Pd-Al compound Pd5Al6 (space group No. 12) | PBEsol (remark: doubtful: it relaxed to a cell whose proportions differ from the given one's by over 8%; without LO-TO splitting) | highest Γ-point phonon frequency 343 1/cm
yttrium nickel silicide (Y3Ni2Si2) (space group No. 71), (100) surface plane, d_slab = 6.0 Å | PBEsol | surface energy σ 1.63 J/m2
(11-20)-oriented BeZn2Se2Te surface (space group No. 156), d_slab = 8.0 Å | HSE12s | EA 3.18 eV
Mg2NiO4 (space group Imma), Pd substituting for Ni, 1 in 8 | PBEsol | calculated gap between the highest occupied and lowest unoccupied levels 0.108 eV
Ti3GaC (space group Cmmm), neutral C vacancy, 30-atom cell | LDA | density of states within about 0.4 eV of the Fermi energy 0.829 states/eV per atom
W-Pd compound WPd3 (space group No. 139) | r²SCAN | density of states within about 0.2 eV of the Fermi energy 0.617 states/eV per atom | mean Fermi speed 4.168 10⁵ m/s
aluminum niobium carbide (AlNbC2) (space group No. 166), (11-20) surface plane, d_slab = 9.3 Å | HSE06 | density of states within about 0.2 eV of the Fermi energy 0.120 states/eV per atom
ZrTiCSe (space group P-6m2), neutral Zr interstitial, 32-atom cell, from the pure elements | HSE06 (remark: doubtful: it includes the strain energy of another functional's geometry) | defect formation enthalpy ΔH_f 8.37 eV
TiNbSe (space group P4/nmm) | r²SCAN+D3(BJ) | cell parameter a 3.345 angstrom | c 9.805 angstrom
Y8As4PSe3 (space group R-3m), neutral Se vacancy, 32-atom cell | LDA | density of states within about 0.4 eV of the Fermi energy 0.324 states/eV per atom
CsCl-type cobalt monosilicide, Li replacing Si, site fraction 1/16 | PET-OMat-S (machine-learned potential) | energy of substitution -1.06 eV
Nb2MoCu (space group P4/mmm), W substituting for Mo, 1 in 8 | HSE06 | energy of substitution 0.28 eV